Simulation summary

## the reaction O3* → O2* + O* on Ru(0001) precovered with 1.9 (Cp) per nm², 1.59 nm² cell
harmonic transition-state theory on optB88-vdW//rev-vdW-DF2 results
remark: the same calculation in rev-vdW-DF2 missed its lab check on clean surfaces' barriers; an adsorbed state may be short-lived; no saddle, as the path falls straight to the products; may be too fast, as any rise to the separated fragments isn't counted; a reactant or product has no intact minimum
log10(k_rev/s⁻¹) at 300 °C, per site at unit coverages: -12.6

## the reaction CoH(PF3)3* → Co(PF3)3* + H* on Al/Co-terminated CoAl(110)
harmonic transition-state theory on optB88-vdW//rev-vdW-DF2 results
remark: the same calculation in rev-vdW-DF2 missed its lab check on barriers; the program warned about an electronic state; a reactant or product has no intact minimum
log10(k_rev/s⁻¹) at 300 °C, per site at unit coverages: 9.2

## loss of one Br atom from adsorbed SiBr3CH3 to the Mo(110) surface, leaving SiBr2CH3* and Br*
harmonic transition-state theory on RPBE//rev-vdW-DF2 results
remark: further bonds break past the saddle
log10(k_rev/s⁻¹) at 300 °C, per site at unit coverages: 2.6
reactive sticking coefficient at 300 °C (log10): -7.2

## reaction chain-C6* → 2 CCC* on Si-terminated PtSi(011) (axes b < a < c), chain-C6: a chain of bare carbon atoms
harmonic transition-state theory on RPBE//rev-vdW-DF2 results
remark: the surface itself rearranges
log10(k_rev/s⁻¹) at 300 °C, per site at unit coverages: 6.9

## surface step BH2OC(CF3)(CHC(CF3)(O))* → BHOC(CF3)(CHC(CF3)(O))* + H* on the Ir(111) surface
harmonic transition-state theory on optB88-vdW//rev-vdW-DF2 results
remark: the same calculation in rev-vdW-DF2 missed its lab check on barriers; the saddle has no imaginary mode on a rigid slab; the barrier may be too low, as DFT didn't follow the whole path; the barrier may be far too high, as the path may not begin at the reactant's lowest pose
log10(k_rev/s⁻¹) at 300 °C, per site at unit coverages: 4.6
reactive sticking coefficient at 300 °C (log10): 0.0

## reaction P2* → 2 P* on Si-terminated TaSi2(10-12)
harmonic transition-state theory on rev-vdW-DF2 results
remark: this method missed its lab check on barriers
log10(k_rev/s⁻¹) at 300 °C, per site at unit coverages: 6.7

## splitting of chemisorbed Ti(CH3)Cl3 into adsorbed Ti(CH3)Cl2 and a chlorine adatom on Si-terminated C54-type TiSi2(111)
harmonic transition-state theory on rev-vdW-DF2 results
remark: this method missed its lab check on barriers; a pose that displaces a surface atom is lower
log10(k_rev/s⁻¹) at 300 °C, per site at unit coverages: 8.0

## surface step SiH3OC(CH3)(CHC(CH3)(O))* → SiH2OC(CH3)(CHC(CH3)(O))* + H* on the Co(0001) surface
harmonic transition-state theory on r²SCAN+rVV10//rev-vdW-DF2 results
remark: the same calculation in rev-vdW-DF2 missed its lab check on barriers; the path may rise further; it probably has a faster way to split; only an estimate, as no saddle converged; further bonds break past the saddle
log10(k_rev/s⁻¹) at 300 °C, per site at unit coverages: -9.6
reactive sticking coefficient at 300 °C (log10): 0.0

## SiH2Cl2(ads) → SiH2Cl(ads) + Cl(ads) on Si-terminated CoSi2(111)
harmonic transition-state theory on RPBE//rev-vdW-DF2 results
log10(k_rev/s⁻¹) at 300 °C, per site at unit coverages: 0.6
reactive sticking coefficient at 300 °C (log10): -14.3

## surface reaction N2H4(ads) + Cl(ads) → NH2NH(ads) + HCl(ads) on Rh(111) bearing 4.0 preadsorbed Cl per nm², supercell area of 1.01 nm²
harmonic transition-state theory on r²SCAN+rVV10//rev-vdW-DF2 results
remark: the same calculation in rev-vdW-DF2 missed its lab check on clean surfaces' barriers; an adsorbed state may be short-lived; the slab's lower magnetic state isn't used
log10(k_rev/s⁻¹) at 300 °C, per site at unit coverages: 10.9

## surface reaction WO2Cl2* + Zn* ⟶ WO2Cl* + ZnCl* on the W(110) slab
harmonic transition-state theory on rev-vdW-DF2 results
remark: this method missed its lab check on barriers; only an estimate, as no saddle converged
log10(k_rev/s⁻¹) at 300 °C, per site at unit coverages: 8.5

## the reaction SiBrI2* → SiI2* + Br* on Si-terminated TiSi(210) (axes b < c < a)
harmonic transition-state theory on RPBE//rev-vdW-DF2 results
remark: a bond is so stretched that an adsorbate may be little more than its pieces; no saddle was found on the path
log10(k_rev/s⁻¹) at 300 °C, per site at unit coverages: 11.5

## splitting of surface-bound HBr into surface-bound Br and H atoms on (10-11)-oriented, Si-terminated hexagonal MoSi2
harmonic transition-state theory on optB88-vdW//rev-vdW-DF2 results
remark: the same calculation in rev-vdW-DF2 missed its lab check on barriers; the surface itself rearranges
log10(k_rev/s⁻¹) at 300 °C, per site at unit coverages: -1.1

## SiH3SiH2* → SiH3* + SiH2* over the Si-terminated (011) facet of RhSi (MnP-type structure, b < a < c)
harmonic transition-state theory on RPBE//rev-vdW-DF2 results
remark: the saddle has no imaginary mode on a rigid slab; the saddle is mainly another motion than the bond's breaking
log10(k_rev/s⁻¹) at 300 °C, per site at unit coverages: 5.2

## the reaction Al(C2H5)3* + TiBr4* → Al(C2H5)3Br* + TiBr3* on Al-terminated Al3Ti(110)
harmonic transition-state theory on RPBE//rev-vdW-DF2 results
remark: the program warned about an electronic state; the saddle is only one stage's, and another may be higher; DFT didn't follow the whole path; a reactant or product has no intact minimum
log10(k_rev/s⁻¹) at 300 °C, per site at unit coverages: 8.7

## SiH2N(CH3)2* → SiHN(CH3)2* + H* on the Si-terminated tetragonal WSi2(112) surface
harmonic transition-state theory on r²SCAN+rVV10//rev-vdW-DF2 results
remark: the same calculation in rev-vdW-DF2 missed its lab check on barriers; the surface itself rearranges
log10(k_rev/s⁻¹) at 300 °C, per site at unit coverages: 6.8

## the reaction Al(C2H5)3I* + ScI2* → Al(C2H5)2I* + Sc(C2H5)I2* on Al/Sc-terminated Al3Sc(111)
harmonic transition-state theory on RPBE//rev-vdW-DF2 results
remark: an adsorbate has partly split; the saddle is only one stage's, and another may be higher; DFT didn't follow the whole path
log10(k_rev/s⁻¹) at 300 °C, per site at unit coverages: 4.6

## step CpTiCl3 + AlI3 -> CpTiCl2 + AlClI3 (all species adsorbed) on Al-terminated gamma-TiAl(110)
harmonic transition-state theory on r²SCAN+rVV10//rev-vdW-DF2 results
remark: the same calculation in rev-vdW-DF2 missed its lab check on barriers; a bond is so stretched that an adsorbate may be little more than its pieces; the energy of spin polarization is rev-vdW-DF2's; the surface itself rearranges; the program warned about an electronic state; close to its periodic image, so may depend on the cell's size; only an estimate, as no saddle converged; the slab's lower magnetic state isn't used; a reactant or product has no intact minimum; further bonds break past the saddle
log10(k_rev/s⁻¹) at 300 °C, per site at unit coverages: 6.9

## the reaction Ru(CH3CH(CH2)CH3)Cl3* → RuCl3* + CH3CH(CH2)CH3* on Al-terminated RuAl(100)
harmonic transition-state theory on r²SCAN+rVV10//rev-vdW-DF2 results
remark: the same calculation in rev-vdW-DF2 missed its lab check on barriers; a bond is so stretched that an adsorbate may be little more than its pieces
log10(k_rev/s⁻¹) at 300 °C, per site at unit coverages: 4.1

## reaction NH* → H* + N* on Sc/Si-terminated ScSi(010) (axes c < a < b)
harmonic transition-state theory on optB88-vdW//rev-vdW-DF2 results
remark: the same calculation in rev-vdW-DF2 missed its lab check on barriers
log10(k_rev/s⁻¹) at 300 °C, per site at unit coverages: 2.0

## reaction Ni(acac)2* → Ni(acac)* + acac* on Ni/Si-terminated NiSi(111), acac: acetylacetonate
harmonic transition-state theory on RPBE//rev-vdW-DF2 results
remark: DFT didn't follow the whole path
log10(k_rev/s⁻¹) at 300 °C, per site at unit coverages: -10.1
reactive sticking coefficient at 300 °C (log10): -9.7

## the reaction Si3H8* → SiH3SiH2* + SiH3* on Si-terminated ZrSi2(021) (axes c < a < b)
harmonic transition-state theory on rev-vdW-DF2 results
remark: this method missed its lab check on barriers; the saddle is mainly another motion than the bond's breaking
log10(k_rev/s⁻¹) at 300 °C, per site at unit coverages: -3.0
reactive sticking coefficient at 300 °C (log10): -0.2

## the reaction CH3C* → CH3* + C* on Co/Si-terminated CoSi(100)
harmonic transition-state theory on optB88-vdW//rev-vdW-DF2 results
remark: the same calculation in rev-vdW-DF2 missed its lab check on barriers; the surface itself rearranges
log10(k_rev/s⁻¹) at 300 °C, per site at unit coverages: 2.8

## reaction Ni(tmeda)Cl* + AlH(CH3)2Cl* → Ni(tmeda)(CH3)Cl* + AlH(CH3)Cl* on Al/Ni-terminated NiAl(110), tmeda: tetramethylethylenediamine
harmonic transition-state theory on optB88-vdW//rev-vdW-DF2 results
remark: the same calculation in rev-vdW-DF2 missed its lab check on barriers; a bond is so stretched that an adsorbate may be little more than its pieces; only an estimate, as no saddle converged; further bonds break past the saddle
log10(k_rev/s⁻¹) at 300 °C, per site at unit coverages: 3.2